Computed values

[r²SCAN] Pd5Ga3 (space group No. 55), (201) facet, PdGa-terminated, with Pd beneath: scalar surface stress ½ Tr f (positive if tensile) = 2.7 N/m
[r²SCAN] HfTi2C2 (space group No. 166), (10-11) facet, terminated by half a plane of Hf, with Ti beneath: scalar surface stress ½ Tr f (positive if tensile) = 0.7 N/m
[r²SCAN] BaRh2B2 (space group No. 139), (103) facet, Rh-terminated, with B beneath: scalar surface stress ½ Tr f (positive if tensile) = 0.7 N/m
[r²SCAN] BaMn2Ge2 (space group No. 139), (101) facet, terminated by half a plane of Ba, with Mn beneath: scalar surface stress ½ Tr f (positive if tensile) = 0.5 N/m
[r²SCAN] Li2Ca (space group Fd-3m), (110) surface, ending in half a plane of Li over LiCa: scalar surface stress ½ Tr f (positive if tensile) = 0.2 N/m
[r²SCAN] alpha-SrSi2, (100) facet, Si-terminated, with Sr beneath: scalar surface stress ½ Tr f (positive if tensile) = 0.9 N/m
[r²SCAN] L12 ZrRh3 (space group Pm-3m), (110) surface, ending in half a plane of Rh over ZrRh: scalar surface stress ½ Tr f (positive if tensile) = 1.8 N/m
[r²SCAN] SrIr2As2 (space group No. 139), (101) facet, As-terminated, with Ir beneath: scalar surface stress ½ Tr f (positive if tensile) = -0.2 N/m
[r²SCAN] CuRh(SO4)2 (space group No. 12), (001) facet, terminated by half a plane of Cu, with O beneath: scalar surface stress ½ Tr f (positive if tensile) = -0.5 N/m
[r2SCAN+rVV10] Ba4HfAs4 (space group No. 137), (110) facet, terminated by 2 Ba, with 2 As beneath: scalar surface stress ½ Tr f (positive if tensile) = 0.6 N/m
[r²SCAN] Ti3Pt4Bi2Sb2 (space group No. 121), (001) facet, terminated by half a plane of TiBi2, with 2 Pt beneath: scalar surface stress ½ Tr f (positive if tensile) = 0.6 N/m
[r²SCAN] orthorhombic PbZrO3, (011) facet, O-terminated, with O and O beneath: scalar surface stress ½ Tr f (positive if tensile) = -0.1 N/m
[r2SCAN+rVV10] SrGa2Se4 (space group No. 66), (011) facet, terminated by 2 Se, with Ga beneath: scalar surface stress ½ Tr f (positive if tensile) = 0.7 N/m
[r²SCAN] SrCaAu4 (space group No. 191), (10-12) facet, Au-terminated, with Au and SrCa beneath: scalar surface stress ½ Tr f (positive if tensile) = 0.5 N/m
[r²SCAN] HfTi2N2 (space group No. 71), (001) facet, terminated by half a plane of Hf, with N beneath: scalar surface stress ½ Tr f (positive if tensile) = 0.9 N/m
[r2SCAN+rVV10] ZrTe5 (space group No. 63), (041) facet, terminated by Te (out of 3 Te), with Te, Zr, Te, 3 Te, 2 Te (out of 3 Te) and Te beneath: scalar surface stress ½ Tr f (positive if tensile) = 0.4 N/m
[r²SCAN] La3NiPd (space group No. 12), (20-1) facet, La-terminated, with La, La and Ni beneath: scalar surface stress ½ Tr f (positive if tensile) = 0.6 N/m
[r²SCAN] NbO2 (space group No. 88), (110) facet, O-terminated, with O and Nb beneath: scalar surface stress ½ Tr f (positive if tensile) = 0.3 N/m
[r²SCAN] BaRuO4F (space group No. 2), (021) facet, O-terminated, with O, O, O and BaRuF beneath: scalar surface stress ½ Tr f (positive if tensile) = -0.1 N/m
[r2SCAN+rVV10] Tl4Nb2S11 (space group No. 2), (001) facet, Tl-terminated, with S beneath: scalar surface stress ½ Tr f (positive if tensile) = 0.1 N/m
[r²SCAN] BiGaTeO6 (space group No. 149), (11-20) facet, terminated by half a plane of O, with half a plane of O and O beneath: scalar surface stress ½ Tr f (positive if tensile) = -0.1 N/m
[r2SCAN+rVV10] Sb2F7 (space group No. 11), (101) facet, F-terminated, with 3 F beneath: scalar surface stress ½ Tr f (positive if tensile) = 0.1 N/m
[r²SCAN] LaAuAl (space group Pnma), (100) surface, ending in La over Al: scalar surface stress ½ Tr f (positive if tensile) = 0.6 N/m
[r²SCAN] Ta7Mo (space group C2/m), (112) surface, ending in Ta7Mo over Ta7Mo: scalar surface stress ½ Tr f (positive if tensile) = 2.8 N/m
[r²SCAN] BaYMn2O5 (space group No. 123), (101) facet, terminated by half a plane of Ba, with O beneath: scalar surface stress ½ Tr f (positive if tensile) = 2.5 N/m
[r²SCAN] parkerite-type Ni3Bi2S2, (111) facet, terminated by half a plane of Ni, with S beneath: scalar surface stress ½ Tr f (positive if tensile) = 0.7 N/m
[r²SCAN] LiMgAuSn (space group F-43m), (100) surface, ending in half a plane of MgSn over LiAu: scalar surface stress ½ Tr f (positive if tensile) = 2.1 N/m
[r²SCAN] SrCaTi2O6 (space group No. 26), (210) facet, O-terminated, with O and O beneath: scalar surface stress ½ Tr f (positive if tensile) = 0.9 N/m
[r2SCAN+rVV10] Sn3GeTe4 (space group No. 123), (110) facet, Sn3GeTe4-terminated, with Sn3GeTe4 beneath: scalar surface stress ½ Tr f (positive if tensile) = -0.1 N/m
[r²SCAN] SrAu3Ge (space group P4/nmm), (100) surface, ending in half a plane of SrAuGe over 2 Au: scalar surface stress ½ Tr f (positive if tensile) = 0.5 N/m
[r²SCAN] Y6Pt13Al4 (space group No. 229), (110) facet, terminated by half a plane of Al, with Pt beneath: scalar surface stress ½ Tr f (positive if tensile) = 1.2 N/m
[r2SCAN+rVV10] CrTa2Se6 (space group No. 12), (40-1) facet, Se-terminated, with Ta beneath: scalar surface stress ½ Tr f (positive if tensile) = 0.3 N/m